Relaxed structures from a DFT study of these cases:
- a regular Ge-Ge bond with added H near the interface of GeO2 on Ge(001) (model 2)
- a regular Ge-Ge bond near the interface of GeO2 on Ge(001) (model 2)

They can include metastable forms and reference structures, such as a clean host or a free molecule. Learned potentials proposed many of the starting structures, and made any amorphous part.

A periodic cell (Ge124H5O64, charge +1), relaxed in r2SCAN:
193
Lattice="11.3532 0 0 0 11.3532 0 -0.3471 0.6245 28.2975" pbc="T T T"
O 11.083 2.514 0.038
Ge 4.553 4.337 0.091
O 6.22 8.197 0.106
Ge 7.604 1.665 0.171
O 0.679 8.441 0.167
O 3.956 9.765 0.279
O 9.839 10.178 0.851
O 9.514 4.487 1.023
Ge 5.186 8.969 1.31
Ge 2.88 5.696 1.421
Ge 5.835 2.835 1.535
Ge 11.045 9.029 1.527
Ge 8.377 5.709 1.644
Ge 8.682 11.343 1.613
Ge 2.213 0.739 1.71
Ge 0.352 2.437 1.712
Ge 1.34 4.403 2.83
Ge 4.106 7.285 2.825
Ge 9.79 7.315 2.831
Ge 6.882 10.151 2.799
Ge 4.159 1.635 2.924
Ge 1.266 10.227 2.993
Ge 9.9 1.507 3.098
Ge 6.944 4.38 3.071
Ge 11.235 5.857 4.226
Ge 8.3 8.682 4.25
Ge 5.549 0.181 4.326
Ge 5.523 5.911 4.346
Ge 2.698 8.695 4.283
Ge 8.437 2.991 4.405
Ge 2.777 3.097 4.352
Ge 11.242 0.136 4.552
Ge 9.866 4.45 5.747
Ge 1.272 7.272 5.711
Ge 4.138 10.095 5.737
Ge 1.366 1.636 5.791
Ge 6.964 1.589 5.779
Ge 4.127 4.499 5.801
Ge 6.98 7.282 5.762
Ge 9.723 10.055 5.78
Ge 2.747 0.184 7.177
Ge 8.369 0.162 7.199
Ge -0.077 3.039 7.19
Ge 5.557 3.047 7.176
Ge 2.686 5.891 7.192
Ge 8.415 5.854 7.155
Ge 5.556 8.696 7.178
Ge 11.187 8.657 7.162
Ge 4.142 1.617 8.6
Ge 9.825 1.597 8.582
Ge 1.302 4.452 8.636
Ge 6.987 4.454 8.592
Ge 9.811 7.246 8.617
Ge 4.136 7.284 8.604
Ge 1.274 10.121 8.553
Ge 6.961 10.117 8.623
Ge 2.727 3.026 10.045
Ge 8.408 3.027 9.987
Ge 11.227 5.846 10.049
Ge 5.556 5.853 10.032
Ge 2.703 8.722 9.969
Ge 8.378 8.668 10.014
Ge -0.112 11.538 10.023
Ge 5.559 11.57 10.012
Ge 6.968 1.655 11.42
Ge 1.325 7.293 11.402
Ge 4.123 10.14 11.379
Ge 9.808 10.083 11.415
Ge 1.307 1.609 11.476
Ge 4.15 4.434 11.489
Ge 9.798 4.415 11.451
Ge 6.958 7.278 11.471
Ge -0.104 8.659 12.827
Ge 5.493 8.729 12.824
Ge 8.338 11.512 12.757
Ge -0.123 3.038 12.895
Ge 5.587 3.04 12.939
Ge 8.375 5.824 12.874
Ge 2.739 5.915 12.855
Ge 2.78 11.54 12.854
Ge 9.729 1.54 14.171
Ge 1.376 10.054 14.199
Ge 6.898 10.17 14.215
Ge 4.21 1.542 14.348
Ge 1.305 4.54 14.275
Ge 9.879 7.194 14.252
Ge 4.118 7.344 14.332
Ge 6.97 4.485 14.416
Ge 8.246 8.559 15.415
Ge -0.08 11.503 15.447
Ge 2.79 3.108 15.549
Ge 8.368 2.926 15.653
Ge -0.132 5.854 15.841
Ge 5.826 6.294 15.773
Ge 2.669 8.687 15.801
Ge 5.587 11.449 15.881
O 7.08 7.47 16.177
H 3.597 3.928 16.564
Ge 1.165 1.78 16.71
O 8.869 9.3 16.896
Ge 10.083 3.986 16.991
Ge 7.055 1.584 17.192
Ge 10.405 10.071 17.195
Ge 1.079 7.469 17.294
Ge 4.004 10.075 17.327
O 5.206 6.191 17.449
O 0.015 2.871 17.529
O 0.133 8.86 17.908
O 5.896 2.649 18.087
Ge 2.519 0.586 18.345
O 9.242 4.19 18.539
O 10.083 11.211 18.535
O 4.547 8.899 18.563
O 1.727 6.68 18.756
Ge 5.299 7.325 18.795
Ge 8.42 0.465 18.907
O 7.37 10.395 18.949
O 3.289 1.964 19.165
H 0.246 11.424 19.243
Ge 4.97 2.308 19.529
O 6.825 7.723 19.578
O 1.182 11.445 19.611
O 4.433 6.356 19.985
Ge 9.959 4.186 20.127
O 5.532 0.802 20.216
H 8.584 1.15 20.262
O 10.863 5.687 20.274
Ge 1.252 5.926 20.267
Ge 7.312 9.256 20.257
O 11.008 2.819 20.501
O 2 4.327 20.508
O 5.158 3.563 20.698
O 8.909 9.091 20.937
O 8.596 3.895 21.162
Ge 5.08 5.236 21.159
Ge 1.09 3.146 21.454
O 10.759 11.071 21.517
Ge 1.094 11.391 21.483
O 6.387 9.952 21.59
O 1.658 6.899 21.663
O 1.805 1.587 21.825
O 6.619 5.782 21.758
O 2.119 10.042 21.756
Ge 5.787 11.573 21.842
Ge 9.685 9.909 22.273
Ge 7.94 4.875 22.438
O 4.083 8.232 22.367
O 3.958 5.328 22.492
O 6.585 1.528 22.655
Ge 3.069 6.808 22.696
O 4.397 11.244 22.845
O 9.255 5.911 22.91
Ge 3.46 9.787 22.853
O 0.668 3.843 22.996
O 10.385 8.603 23.174
O 8.67 10.923 23.268
O 7.441 3.936 23.808
Ge 9.355 7.357 23.867
O 7.707 7.967 24.004
O 0.747 11.102 24.039
Ge 6.752 2.383 24.172
H 1.401 10.407 24.283
O 2.71 6.855 24.408
O 2.875 9.637 24.511
Ge 0.963 3.356 24.653
O 2.573 2.691 24.778
Ge 8.478 11.222 24.985
O 5.346 2.769 25.11
O 7.892 1.507 25.166
O -0.139 2.126 25.241
O 10.263 7.08 25.308
O 5.1 8.239 25.342
Ge 3.35 8.163 25.389
Ge 6.827 8.506 25.429
O 0.729 4.813 25.547
O 7.195 10.213 25.627
Ge 0.183 11.79 25.567
O 9.958 11.082 25.911
Ge 3.84 2.738 25.973
Ge 10.752 5.699 26.238
O 9.337 4.707 26.522
O 7.515 7.53 26.698
O 1.34 11.367 26.807
O 2.503 8.132 26.888
O 3.878 1.311 26.994
O 3.526 4.148 26.962
H 6.593 1.795 27.198
O 5.289 6.146 27.643
O 0.078 6.408 27.671
Ge 2.666 11.774 27.93
Ge 9.127 3.859 28.053
Ge 1.288 7.622 28.089
Ge 6.591 7.225 28.161

A periodic cell (Ge124H5O64, charge +1), relaxed in HSE06:
193
Lattice="11.3532 0 0 0 11.3532 0 -0.3471 0.6245 28.2975" pbc="T T T"
O 11.092 2.512 0.075
Ge 4.565 4.335 0.108
Ge 7.62 1.673 0.193
O 6.237 8.193 0.152
O 0.679 8.413 0.198
O 3.98 9.791 0.316
O 9.834 10.167 0.882
O 9.52 4.495 1.041
Ge 5.198 8.973 1.335
Ge 2.887 5.697 1.42
Ge 11.047 9.025 1.541
Ge 5.845 2.836 1.553
Ge 8.688 11.339 1.629
Ge 2.224 0.742 1.736
Ge 0.364 2.435 1.74
Ge 8.387 5.715 1.655
Ge 1.351 4.408 2.84
Ge 4.106 7.288 2.834
Ge 9.795 7.318 2.849
Ge 6.886 10.155 2.817
Ge 4.17 1.64 2.942
Ge 1.267 10.226 3.005
Ge 9.905 1.504 3.115
Ge 6.952 4.388 3.083
Ge 11.243 5.859 4.234
Ge 5.554 0.185 4.342
Ge 2.7 8.695 4.293
Ge 8.303 8.687 4.261
Ge 8.442 2.993 4.414
Ge 2.785 3.103 4.36
Ge 5.525 5.916 4.353
Ge 11.248 0.134 4.566
Ge 1.276 7.272 5.719
Ge 4.142 10.094 5.743
Ge 1.374 1.639 5.794
Ge 6.971 1.592 5.788
Ge 4.134 4.504 5.809
Ge 9.874 4.451 5.751
Ge 6.984 7.284 5.768
Ge 9.726 10.053 5.789
Ge 2.752 0.184 7.179
Ge 8.374 0.163 7.204
Ge -0.071 3.039 7.191
Ge 5.562 3.049 7.18
Ge 2.691 5.892 7.197
Ge 8.421 5.853 7.156
Ge 5.561 8.697 7.181
Ge 11.191 8.656 7.166
Ge 4.147 1.617 8.6
Ge 9.832 1.598 8.582
Ge 1.308 4.451 8.637
Ge 6.993 4.454 8.591
Ge 9.815 7.244 8.619
Ge 4.142 7.284 8.604
Ge 1.277 10.122 8.551
Ge 6.965 10.117 8.624
Ge 2.732 3.024 10.043
Ge 8.414 3.027 9.983
Ge -0.122 5.845 10.048
Ge 5.561 5.851 10.028
Ge 2.707 8.723 9.962
Ge 8.381 8.666 10.012
Ge -0.107 11.537 10.02
Ge 5.563 11.571 10.01
Ge 6.973 1.656 11.414
Ge 9.803 4.415 11.447
Ge 1.334 7.292 11.394
Ge 4.126 10.138 11.371
Ge 9.814 10.082 11.408
Ge 1.311 1.606 11.471
Ge 4.157 4.431 11.483
Ge 6.961 7.276 11.467
Ge 8.342 11.51 12.746
Ge 2.747 5.913 12.845
Ge -0.096 8.659 12.812
Ge 5.489 8.724 12.813
Ge 2.786 11.538 12.845
Ge -0.119 3.034 12.886
Ge 5.592 3.038 12.932
Ge 8.378 5.822 12.867
Ge 9.733 1.536 14.16
Ge 9.886 7.197 14.233
Ge 1.383 10.049 14.185
Ge 6.896 10.166 14.195
Ge 4.214 1.539 14.336
Ge 1.31 4.538 14.259
Ge 4.123 7.337 14.327
Ge 6.971 4.483 14.407
Ge 8.249 8.559 15.389
Ge -0.073 11.499 15.428
Ge 2.797 3.11 15.534
Ge 8.371 2.922 15.641
Ge -0.13 5.85 15.815
Ge 5.84 6.291 15.763
Ge 2.662 8.673 15.789
Ge 5.591 11.446 15.862
O 7.111 7.447 16.14
H 3.604 3.929 16.551
Ge 1.165 1.784 16.687
O 8.861 9.332 16.852
Ge 10.087 3.99 16.971
Ge 7.06 1.577 17.18
Ge 10.402 10.067 17.169
Ge 1.067 7.455 17.282
Ge 4.005 10.069 17.294
O 5.24 6.203 17.439
O 0.016 2.874 17.496
O 0.106 8.839 17.867
O 5.906 2.636 18.075
Ge 2.528 0.577 18.305
O 9.258 4.229 18.513
O 4.564 8.897 18.519
O 10.09 11.212 18.502
O 1.68 6.66 18.75
Ge 5.312 7.333 18.783
Ge 8.434 0.461 18.89
O 7.392 10.396 18.961
O 3.309 1.932 19.134
H 0.247 11.398 19.193
Ge 4.976 2.308 19.51
O 6.822 7.741 19.582
O 1.181 11.407 19.562
O 4.446 6.366 19.964
Ge 9.93 4.209 20.113
O 5.56 0.828 20.218
H 8.611 1.169 20.23
O 10.835 5.697 20.297
Ge 1.218 5.93 20.271
Ge 7.32 9.263 20.265
O 10.967 2.841 20.491
O 1.946 4.331 20.524
O 5.125 3.58 20.657
O 8.905 9.101 20.957
O 8.56 3.922 21.131
Ge 5.061 5.241 21.142
Ge 1.045 3.138 21.449
Ge 1.084 11.38 21.418
O 10.759 11.065 21.529
O 6.391 9.967 21.583
O 1.649 6.904 21.652
O 1.772 1.577 21.762
O 6.589 5.766 21.769
O 2.086 10.039 21.758
Ge 5.777 11.577 21.834
Ge 9.692 9.906 22.289
Ge 7.918 4.869 22.433
O 4.055 8.245 22.357
O 3.934 5.344 22.462
O 6.571 1.5 22.686
Ge 3.054 6.819 22.684
Ge 3.434 9.795 22.838
O 4.361 11.249 22.785
O 9.221 5.907 22.911
O 0.62 3.77 23.008
O 10.367 8.582 23.174
O 8.701 10.913 23.302
O 7.438 3.914 23.792
Ge 9.336 7.346 23.868
O 7.697 7.957 24.02
O 0.738 11.088 24.11
Ge 6.748 2.374 24.183
H 1.419 10.422 24.337
O 2.715 6.874 24.395
O 2.889 9.646 24.503
Ge 0.956 3.338 24.666
O 2.582 2.726 24.782
Ge 8.478 11.22 25.009
O 5.345 2.756 25.119
O 7.88 1.497 25.173
O -0.108 2.116 25.311
O 10.228 7.058 25.309
Ge 3.349 8.174 25.382
O 5.095 8.24 25.361
Ge 6.819 8.504 25.436
O 0.707 4.816 25.512
O 7.195 10.204 25.625
Ge 0.178 11.776 25.625
Ge 3.841 2.746 25.979
O 9.942 11.097 25.951
Ge 10.751 5.694 26.233
O 9.354 4.697 26.554
O 7.503 7.541 26.71
O 2.493 8.141 26.874
O 1.327 11.366 26.872
O 3.852 1.321 26.993
O 3.554 4.147 26.979
H 6.614 1.809 27.214
O 0.102 6.406 27.646
O 5.304 6.148 27.685
Ge 2.675 11.778 27.957
Ge 9.147 3.862 28.085
Ge 1.294 7.619 28.08
Ge 6.601 7.231 28.177

A periodic cell (Ge124H5O64, net moment 1 μB), relaxed in HSE06:
193
Lattice="11.3532 0 0 0 11.3532 0 -0.3471 0.6245 28.2975" pbc="T T T"
O 11.111 2.515 0.079
Ge 4.581 4.308 0.098
O 6.239 8.164 0.14
Ge 7.641 1.674 0.195
O 0.723 8.421 0.215
O 4.007 9.8 0.32
O 9.863 10.166 0.89
O 9.54 4.481 1.067
Ge 5.22 8.963 1.328
Ge 2.912 5.688 1.407
Ge 11.081 9.031 1.549
Ge 5.868 2.832 1.557
Ge 8.714 11.34 1.626
Ge 2.263 0.757 1.749
Ge 0.39 2.437 1.742
Ge 8.412 5.717 1.658
Ge 1.38 4.41 2.836
Ge 4.127 7.28 2.827
Ge 9.825 7.321 2.845
Ge 6.914 10.149 2.804
Ge 4.204 1.646 2.956
Ge 1.3 10.236 3.006
Ge 9.931 1.504 3.114
Ge 6.973 4.391 3.081
Ge 11.273 5.861 4.226
Ge 5.59 0.179 4.334
Ge 2.728 8.694 4.286
Ge 8.333 8.689 4.254
Ge 8.467 2.995 4.407
Ge 2.814 3.11 4.361
Ge 5.55 5.918 4.351
Ge 11.276 0.139 4.568
Ge 9.904 4.454 5.739
Ge 1.304 7.273 5.713
Ge 4.179 10.09 5.729
Ge 1.407 1.643 5.79
Ge 7.001 1.589 5.781
Ge 4.164 4.505 5.811
Ge 7.015 7.287 5.759
Ge 9.755 10.053 5.786
Ge 8.455 5.857 7.141
Ge 2.794 0.182 7.159
Ge 8.404 0.163 7.199
Ge -0.041 3.047 7.18
Ge 5.592 3.043 7.177
Ge 2.721 5.897 7.191
Ge 5.594 8.699 7.172
Ge 11.221 8.656 7.163
Ge 1.322 10.126 8.528
Ge 4.182 1.602 8.598
Ge 9.865 1.603 8.563
Ge 1.34 4.455 8.628
Ge 7.027 4.459 8.572
Ge 9.845 7.242 8.616
Ge 4.173 7.29 8.593
Ge 6.996 10.115 8.62
Ge 2.759 3.016 10.025
Ge 8.447 3.033 9.961
Ge -0.079 5.852 10.045
Ge 5.592 5.853 10.006
Ge 2.741 8.729 9.952
Ge 8.414 8.667 10.008
Ge -0.06 11.545 9.985
Ge 5.599 11.558 10.02
Ge 7.019 1.662 11.398
Ge 4.185 4.427 11.446
Ge 9.846 4.407 11.427
Ge 1.371 7.309 11.395
Ge 4.156 10.123 11.384
Ge 9.876 10.091 11.367
Ge 1.334 1.607 11.464
Ge 6.983 7.273 11.456
Ge 8.433 11.531 12.699
Ge 8.426 5.82 12.827
Ge 2.781 5.901 12.816
Ge -0.052 8.695 12.807
Ge 5.513 8.7 12.837
Ge 2.802 11.536 12.838
Ge -0.099 3.027 12.895
Ge 5.607 3.032 12.893
Ge 6.986 10.19 14.107
Ge 9.786 1.515 14.202
Ge 1.336 4.549 14.241
Ge 9.915 7.217 14.188
Ge 1.409 10.076 14.221
Ge 4.226 1.547 14.311
Ge 7.029 4.453 14.336
Ge 4.139 7.275 14.349
Ge 8.286 8.58 15.342
Ge 2.815 3.123 15.527
Ge -0.014 11.521 15.533
Ge 8.362 2.895 15.641
Ge 5.926 6.215 15.722
Ge 5.674 11.448 15.74
Ge -0.111 5.893 15.773
Ge 2.684 8.646 15.773
O 7.082 7.504 16.05
H 3.664 3.966 16.489
Ge 1.156 1.901 16.762
O 8.886 9.338 16.805
Ge 10.036 4.079 16.915
Ge 4.305 9.857 17.142
Ge 6.994 1.588 17.194
Ge 1.052 7.488 17.293
Ge 10.389 10.108 17.257
O 5.568 5.913 17.441
O -0.004 3.033 17.481
O 0.064 8.826 17.905
O 5.81 2.641 18.061
H 3.501 11.181 18.07
O 4.776 8.583 18.275
O 9.171 4.349 18.429
O 9.917 11.242 18.504
Ge 2.41 0.964 18.57
O 1.641 6.642 18.744
Ge 5.53 7.095 18.739
O 7.272 10.292 18.944
Ge 8.276 11.75 18.901
O 3.268 2.295 19.367
Ge 4.989 2.414 19.585
O 1.369 11.352 19.587
O 6.939 7.598 19.667
O 4.548 6.243 19.912
Ge 9.773 4.354 20.057
O 5.503 0.851 20.18
O 10.693 5.832 20.238
H 8.393 1.094 20.254
Ge 1.083 5.975 20.264
Ge 7.292 9.195 20.283
O 10.723 2.968 20.559
O 1.736 4.366 20.574
O 5.337 3.601 20.795
O 8.315 4.186 20.973
O 8.863 9.119 21.001
Ge 5.047 5.252 21.246
Ge 0.994 11.401 21.281
Ge 0.83 3.178 21.501
O 6.296 9.916 21.55
O 10.664 11.133 21.529
O 1.514 6.96 21.637
O 1.549 1.625 21.796
Ge 5.697 11.534 21.776
O 1.816 10.046 21.969
O 6.433 5.843 22.113
O 3.92 8.287 22.323
Ge 9.691 9.93 22.307
O 3.757 5.363 22.403
Ge 7.853 4.912 22.476
O 4.218 11.276 22.645
O 6.54 1.381 22.689
Ge 2.924 6.863 22.654
Ge 3.29 9.834 22.835
O 9.211 5.877 22.961
O 0.469 3.794 23.089
O 10.374 8.573 23.146
O 8.692 10.866 23.384
O 7.539 3.782 23.748
Ge 9.353 7.351 23.862
O 7.712 7.955 24.025
Ge 6.714 2.315 24.146
O 0.594 11.011 24.271
O 2.623 6.926 24.374
H 1.325 10.397 24.456
O 2.936 9.701 24.559
Ge 0.89 3.318 24.711
O 2.523 2.712 24.782
O 5.288 2.784 25.019
Ge 8.425 11.189 25.072
O 7.775 1.448 25.216
O 10.259 7.067 25.301
O 5.091 8.13 25.346
O -0.159 2.11 25.405
Ge 3.343 8.18 25.363
Ge 6.803 8.461 25.43
O 0.717 4.79 25.596
O 7.137 10.161 25.666
Ge 0.095 11.769 25.75
Ge 3.818 2.732 25.938
O 9.839 11.141 26.099
Ge 10.755 5.711 26.247
O 9.348 4.727 26.577
O 7.511 7.506 26.701
O 3.846 1.297 26.944
O 2.518 8.126 26.878
O 3.568 4.119 26.971
O 1.267 11.4 26.995
H 6.623 1.822 27.218
O 5.341 6.104 27.687
O 0.083 6.439 27.665
Ge 2.695 11.79 27.971
Ge 9.165 3.865 28.093
Ge 1.315 7.617 28.08
Ge 6.621 7.207 28.173

A periodic cell (Ge124H5O64, net moment 1 μB), relaxed in HSE06:
193
Lattice="11.3532 0 0 0 11.3532 0 -0.3471 0.6245 28.2975" pbc="T T T"
O 11.112 2.518 0.09
Ge 4.578 4.319 0.105
O 6.224 8.169 0.145
Ge 7.643 1.68 0.197
O 0.69 8.4 0.208
O 4.003 9.811 0.341
O 9.856 10.165 0.896
O 9.54 4.497 1.056
Ge 5.216 8.968 1.342
Ge 2.909 5.698 1.412
Ge 11.072 9.026 1.55
Ge 5.865 2.835 1.558
Ge 8.71 11.344 1.631
Ge 8.405 5.723 1.655
Ge 2.256 0.761 1.76
Ge 0.386 2.442 1.754
Ge 1.377 4.415 2.841
Ge 4.123 7.284 2.838
Ge 6.91 10.153 2.813
Ge 9.817 7.322 2.853
Ge 4.2 1.649 2.962
Ge 1.293 10.232 3.008
Ge 9.925 1.505 3.121
Ge 6.97 4.393 3.081
Ge 11.266 5.861 4.233
Ge 5.582 0.181 4.343
Ge 2.719 8.694 4.293
Ge 8.326 8.689 4.263
Ge 8.46 2.995 4.412
Ge 2.809 3.112 4.368
Ge 5.544 5.916 4.357
Ge 11.269 0.134 4.571
Ge 9.898 4.451 5.745
Ge 1.295 7.272 5.721
Ge 4.17 10.088 5.735
Ge 1.4 1.641 5.794
Ge 6.994 1.591 5.789
Ge 4.157 4.506 5.818
Ge 7.009 7.283 5.766
Ge 9.747 10.053 5.794
Ge 2.783 0.177 7.166
Ge 8.396 0.163 7.208
Ge -0.049 3.042 7.186
Ge 5.584 3.043 7.184
Ge 2.712 5.895 7.2
Ge 8.447 5.851 7.15
Ge 5.587 8.696 7.178
Ge 11.209 8.653 7.17
Ge 1.307 10.123 8.537
Ge 4.174 1.599 8.599
Ge 9.856 1.603 8.575
Ge 1.328 4.451 8.636
Ge 7.019 4.455 8.585
Ge 9.834 7.237 8.622
Ge 4.168 7.287 8.599
Ge 6.987 10.112 8.627
Ge 2.749 3.005 10.025
Ge 8.436 3.029 9.98
Ge 5.586 5.853 10.017
Ge 2.732 8.725 9.952
Ge 8.4 8.659 10.015
Ge -0.074 11.541 9.997
Ge 5.59 11.559 10.023
Ge -0.097 5.844 10.055
Ge 7.015 1.645 11.415
Ge 4.186 4.405 11.441
Ge 1.373 7.292 11.39
Ge 4.143 10.126 11.38
Ge 9.862 10.078 11.375
Ge 1.325 1.604 11.469
Ge 9.823 4.41 11.45
Ge 6.974 7.271 11.476
Ge 8.413 11.499 12.726
Ge 2.78 5.871 12.805
Ge -0.048 8.682 12.797
Ge 5.491 8.707 12.837
Ge 2.798 11.537 12.842
Ge -0.112 3.021 12.896
Ge 5.613 3.029 12.905
Ge 8.404 5.821 12.869
Ge 6.932 10.187 14.15
Ge 9.777 1.502 14.199
Ge 1.324 4.539 14.237
Ge 9.919 7.232 14.197
Ge 1.39 10.08 14.21
Ge 4.204 1.572 14.313
Ge 4.11 7.28 14.332
Ge 6.988 4.461 14.387
Ge 8.274 8.573 15.355
Ge 2.789 3.125 15.54
Ge -0.021 11.519 15.53
Ge 8.375 2.899 15.636
Ge -0.114 5.879 15.772
Ge 5.89 6.262 15.763
Ge 2.636 8.639 15.772
Ge 5.657 11.523 15.788
O 7.273 7.31 16.075
H 3.645 3.975 16.489
Ge 4.706 9.427 16.749
Ge 1.181 1.849 16.788
O 8.835 9.409 16.793
Ge 10.071 4.042 16.924
Ge 7.038 1.619 17.23
Ge 10.375 10.104 17.248
Ge 1.03 7.468 17.305
O 0.016 2.982 17.508
O 5.403 6.093 17.471
O -0.002 8.78 17.894
H 3.619 11.266 17.947
O 5.874 2.705 18.076
O 9.192 4.325 18.429
O 4.65 8.762 18.418
Ge 2.513 0.837 18.499
O 9.95 11.249 18.504
O 1.636 6.633 18.752
Ge 5.392 7.222 18.818
Ge 8.318 11.767 18.931
O 7.311 10.316 18.982
O 3.299 2.228 19.276
O 1.543 11.172 19.544
Ge 4.999 2.431 19.563
O 6.85 7.658 19.695
O 4.457 6.309 19.978
Ge 9.786 4.328 20.059
O 5.574 0.9 20.182
H 8.455 1.117 20.277
O 10.71 5.801 20.253
Ge 1.099 5.95 20.275
Ge 7.282 9.227 20.326
O 10.738 2.933 20.523
O 1.763 4.342 20.572
O 5.277 3.633 20.776
O 8.337 4.154 20.989
O 8.846 9.083 21.047
Ge 1.039 11.329 21.198
Ge 5.022 5.276 21.26
O 10.699 11.08 21.431
Ge 0.851 3.122 21.456
O 1.524 6.938 21.648
O 6.307 9.964 21.596
O 1.585 1.568 21.676
Ge 5.687 11.576 21.78
O 1.784 10.005 22.022
O 6.448 5.857 22.064
O 3.933 8.293 22.338
Ge 9.725 9.934 22.296
Ge 7.856 4.925 22.465
O 3.775 5.375 22.464
O 4.168 11.309 22.572
O 6.507 1.407 22.731
Ge 2.928 6.875 22.675
Ge 3.295 9.843 22.832
O 9.211 5.894 22.947
O 0.465 3.691 23.053
O 10.391 8.587 23.165
O 8.765 10.927 23.363
O 7.511 3.826 23.758
Ge 9.354 7.364 23.856
O 7.713 7.967 24.017
Ge 6.716 2.348 24.174
O 0.594 11.037 24.275
O 2.609 6.972 24.389
H 1.333 10.43 24.441
O 2.976 9.744 24.566
Ge 0.898 3.299 24.692
O 2.542 2.721 24.773
O 5.309 2.807 25.083
Ge 8.446 11.214 25.05
O 7.807 1.478 25.211
O 10.235 7.073 25.31
O 5.098 8.141 25.359
Ge 3.351 8.217 25.373
Ge 6.81 8.484 25.422
O -0.133 2.119 25.455
O 0.708 4.809 25.505
O 7.142 10.19 25.618
Ge 0.1 11.768 25.768
Ge 3.813 2.744 25.956
O 9.839 11.146 26.105
Ge 10.765 5.706 26.221
O 9.365 4.716 26.569
O 7.514 7.541 26.706
O 2.526 8.163 26.889
O 3.834 1.304 26.956
O 3.541 4.127 26.991
O 1.268 11.377 27.01
H 6.626 1.824 27.221
O 0.128 6.409 27.635
O 5.346 6.103 27.682
Ge 2.689 11.794 27.984
Ge 9.171 3.871 28.092
Ge 1.318 7.621 28.072
Ge 6.616 7.22 28.168
